Simulation summary

Compound	Symmetry	Case	Method	Remark	Result
Sr₃Ge₂P₄	P2₁/c	temperature: 300, mass of: Ge, mass: 31.0	Boltzmann equation in r2SCAN+rVV10, with Ge's mass set to 31	-	κ_l,avg (300 K, BTE, r2SCAN, mass of one element modified) 4.45 W/(m·K); lattice thermal conductivity along the most conductive direction at 300 K (BTE, r2SCAN, atomic mass of one element changed) 4.93 W/(m·K); minimum over directions of the lattice thermal conductivity κ_l at 300 K from r2SCAN Boltzmann transport with mass substitution on one element 3.97 W/(m·K); r2SCAN-BTE phonon thermal conductivity anisotropy factor (highest/lowest direction) at 300 K after changing the atomic mass of one element 1.24; isotopically pure average lattice thermal conductivity at 300 K (r2SCAN, BTE, one element's mass changed) 4.48 W/(m·K); mean fractional linewidth ⟨Γ/ω⟩ at T = 300 K from the phonon BTE (r2SCAN, one element assigned a different mass) 1.08 %
chalcopyrite SnBeAs₂	-	temperature: 300, mass of: Be, mass: 70.0	Boltzmann equation in r2SCAN+rVV10, with Be's mass set to 70	-	κ_l,avg (300 K, BTE, r2SCAN, mass of one element modified) 20.81 W/(m·K); lattice thermal conductivity along the most conductive direction at 300 K (BTE, r2SCAN, atomic mass of one element changed) 21.34 W/(m·K); minimum over directions of the lattice thermal conductivity κ_l at 300 K from r2SCAN Boltzmann transport with mass substitution on one element 19.76 W/(m·K); r2SCAN-BTE phonon thermal conductivity anisotropy factor (highest/lowest direction) at 300 K after changing the atomic mass of one element 1.08; isotopically pure average lattice thermal conductivity at 300 K (r2SCAN, BTE, one element's mass changed) 21.27 W/(m·K); mean fractional linewidth ⟨Γ/ω⟩ at T = 300 K from the phonon BTE (r2SCAN, one element assigned a different mass) 0.52 %
CaBe2Te3	Cc	temperature: 300, mass of: Ca, mass: 12.0	Boltzmann equation in r2SCAN, with Ca's mass set to 12	-	κ_l,avg (300 K, BTE, r2SCAN, mass of one element modified) 3.04 W/(m·K); lattice thermal conductivity along the most conductive direction at 300 K (BTE, r2SCAN, atomic mass of one element changed) 3.72 W/(m·K); minimum over directions of the lattice thermal conductivity κ_l at 300 K from r2SCAN Boltzmann transport with mass substitution on one element 2.67 W/(m·K); r2SCAN-BTE phonon thermal conductivity anisotropy factor (highest/lowest direction) at 300 K after changing the atomic mass of one element 1.40; isotopically pure average lattice thermal conductivity at 300 K (r2SCAN, BTE, one element's mass changed) 3.12 W/(m·K); mean fractional linewidth ⟨Γ/ω⟩ at T = 300 K from the phonon BTE (r2SCAN, one element assigned a different mass) 2.06 %
In4Se3S	Cm	temperature: 300, mass of: S, mass: 79.0	Boltzmann equation in r2SCAN+rVV10, with S's mass set to 79	-	κ_l,avg (300 K, BTE, r2SCAN, mass of one element modified) 7.76 W/(m·K); lattice thermal conductivity along the most conductive direction at 300 K (BTE, r2SCAN, atomic mass of one element changed) 11.37 W/(m·K); minimum over directions of the lattice thermal conductivity κ_l at 300 K from r2SCAN Boltzmann transport with mass substitution on one element 1.55 W/(m·K); r2SCAN-BTE phonon thermal conductivity anisotropy factor (highest/lowest direction) at 300 K after changing the atomic mass of one element 7.36; isotopically pure average lattice thermal conductivity at 300 K (r2SCAN, BTE, one element's mass changed) 7.87 W/(m·K); mean fractional linewidth ⟨Γ/ω⟩ at T = 300 K from the phonon BTE (r2SCAN, one element assigned a different mass) 0.90 %
Si₂Se	Cmcm	temperature: 300, mass of: Se, mass: 28.0	Boltzmann equation in r2SCAN+rVV10, with Se's mass set to 28	without scattering by electrons	κ_l,avg (300 K, BTE, r2SCAN, mass of one element modified) 29.79 W/(m·K); lattice thermal conductivity along the most conductive direction at 300 K (BTE, r2SCAN, atomic mass of one element changed) 46.88 W/(m·K); minimum over directions of the lattice thermal conductivity κ_l at 300 K from r2SCAN Boltzmann transport with mass substitution on one element 2.91 W/(m·K); r2SCAN-BTE phonon thermal conductivity anisotropy factor (highest/lowest direction) at 300 K after changing the atomic mass of one element 16.09; isotopically pure average lattice thermal conductivity at 300 K (r2SCAN, BTE, one element's mass changed) 31.66 W/(m·K); κ_L along a at 300 K (BTE, r2SCAN, one element's mass modified) 39.58 W/(m·K)
Ga₂CuAsS₂	I-4m2	temperature: 300, mass of: Cu, mass: 107.9	Boltzmann equation in r2SCAN, with Cu's mass set to 107.9	-	κ_l,avg (300 K, BTE, r2SCAN, mass of one element modified) 7.53 W/(m·K); lattice thermal conductivity along the most conductive direction at 300 K (BTE, r2SCAN, atomic mass of one element changed) 8.77 W/(m·K); minimum over directions of the lattice thermal conductivity κ_l at 300 K from r2SCAN Boltzmann transport with mass substitution on one element 5.04 W/(m·K); r2SCAN-BTE phonon thermal conductivity anisotropy factor (highest/lowest direction) at 300 K after changing the atomic mass of one element 1.74; isotopically pure average lattice thermal conductivity at 300 K (r2SCAN, BTE, one element's mass changed) 7.61 W/(m·K); mean fractional linewidth ⟨Γ/ω⟩ at T = 300 K from the phonon BTE (r2SCAN, one element assigned a different mass) 1.55 %
Al₄InSb₅	Imm2	temperature: 300, mass of: In, mass: 69.7	Boltzmann equation in r2SCAN+rVV10, with In's mass set to 69.7	-	κ_l,avg (300 K, BTE, r2SCAN, mass of one element modified) 26.68 W/(m·K); lattice thermal conductivity along the most conductive direction at 300 K (BTE, r2SCAN, atomic mass of one element changed) 31.03 W/(m·K); minimum over directions of the lattice thermal conductivity κ_l at 300 K from r2SCAN Boltzmann transport with mass substitution on one element 22.90 W/(m·K); r2SCAN-BTE phonon thermal conductivity anisotropy factor (highest/lowest direction) at 300 K after changing the atomic mass of one element 1.35; isotopically pure average lattice thermal conductivity at 300 K (r2SCAN, BTE, one element's mass changed) 27.06 W/(m·K); mean fractional linewidth ⟨Γ/ω⟩ at T = 300 K from the phonon BTE (r2SCAN, one element assigned a different mass) 0.34 %
HfZnN₂	P3m1	temperature: 300, mass of: N, mass: 4.0	Boltzmann equation in r2SCAN, with N's mass set to 4	-	κ_l,avg (300 K, BTE, r2SCAN, mass of one element modified) 10.35 W/(m·K); lattice thermal conductivity along the most conductive direction at 300 K (BTE, r2SCAN, atomic mass of one element changed) 11.48 W/(m·K); minimum over directions of the lattice thermal conductivity κ_l at 300 K from r2SCAN Boltzmann transport with mass substitution on one element 8.10 W/(m·K); r2SCAN-BTE phonon thermal conductivity anisotropy factor (highest/lowest direction) at 300 K after changing the atomic mass of one element 1.42; isotopically pure average lattice thermal conductivity at 300 K (r2SCAN, BTE, one element's mass changed) 10.52 W/(m·K); mean fractional linewidth ⟨Γ/ω⟩ at T = 300 K from the phonon BTE (r2SCAN, one element assigned a different mass) 2.42 %
Mg2CdS3	Cmc21	temperature: 300, mass of: Cd, mass: 200.6	Boltzmann equation in r2SCAN+rVV10, with Cd's mass set to 200.6	-	κ_l,avg (300 K, BTE, r2SCAN, mass of one element modified) 7.13 W/(m·K); lattice thermal conductivity along the most conductive direction at 300 K (BTE, r2SCAN, atomic mass of one element changed) 8.11 W/(m·K); minimum over directions of the lattice thermal conductivity κ_l at 300 K from r2SCAN Boltzmann transport with mass substitution on one element 6.48 W/(m·K); r2SCAN-BTE phonon thermal conductivity anisotropy factor (highest/lowest direction) at 300 K after changing the atomic mass of one element 1.25; isotopically pure average lattice thermal conductivity at 300 K (r2SCAN, BTE, one element's mass changed) 7.39 W/(m·K); mean fractional linewidth ⟨Γ/ω⟩ at T = 300 K from the phonon BTE (r2SCAN, one element assigned a different mass) 1.17 %
VZn₂N₃	Cmc2₁	temperature: 300, mass of: Zn, mass: 24.3	Boltzmann equation in r2SCAN, with Zn's mass set to 24.3	-	κ_l,avg (300 K, BTE, r2SCAN, mass of one element modified) 47.09 W/(m·K); lattice thermal conductivity along the most conductive direction at 300 K (BTE, r2SCAN, atomic mass of one element changed) 47.92 W/(m·K); minimum over directions of the lattice thermal conductivity κ_l at 300 K from r2SCAN Boltzmann transport with mass substitution on one element 45.67 W/(m·K); r2SCAN-BTE phonon thermal conductivity anisotropy factor (highest/lowest direction) at 300 K after changing the atomic mass of one element 1.05; isotopically pure average lattice thermal conductivity at 300 K (r2SCAN, BTE, one element's mass changed) 47.86 W/(m·K); mean fractional linewidth ⟨Γ/ω⟩ at T = 300 K from the phonon BTE (r2SCAN, one element assigned a different mass) 0.91 %
AlHg₂CuTe₄	I-42m	temperature: 300, grain: 20, mass of: Hg, mass: 65.4	Boltzmann equation in r2SCAN, with Hg's mass set to 65.4	-	κ_l,avg (300 K, BTE, r2SCAN, mass of one element modified) 2.19 W/(m·K); lattice thermal conductivity along the most conductive direction at 300 K (BTE, r2SCAN, atomic mass of one element changed) 2.41 W/(m·K); minimum over directions of the lattice thermal conductivity κ_l at 300 K from r2SCAN Boltzmann transport with mass substitution on one element 1.74 W/(m·K); r2SCAN-BTE phonon thermal conductivity anisotropy factor (highest/lowest direction) at 300 K after changing the atomic mass of one element 1.38; isotopically pure average lattice thermal conductivity at 300 K (r2SCAN, BTE, one element's mass changed) 2.20 W/(m·K); mean fractional linewidth ⟨Γ/ω⟩ at T = 300 K from the phonon BTE (r2SCAN, one element assigned a different mass) 3.23 %
VGaO₄	Cmcm	temperature: 300, mass of: Ga, mass: 52.0	Boltzmann equation in r2SCAN, with Ga's mass set to 52	-	κ_l,avg (300 K, BTE, r2SCAN, mass of one element modified) 13.63 W/(m·K); lattice thermal conductivity along the most conductive direction at 300 K (BTE, r2SCAN, atomic mass of one element changed) 16.55 W/(m·K); minimum over directions of the lattice thermal conductivity κ_l at 300 K from r2SCAN Boltzmann transport with mass substitution on one element 11.76 W/(m·K); r2SCAN-BTE phonon thermal conductivity anisotropy factor (highest/lowest direction) at 300 K after changing the atomic mass of one element 1.41; isotopically pure average lattice thermal conductivity at 300 K (r2SCAN, BTE, one element's mass changed) 13.69 W/(m·K); mean fractional linewidth ⟨Γ/ω⟩ at T = 300 K from the phonon BTE (r2SCAN, one element assigned a different mass) 1.52 %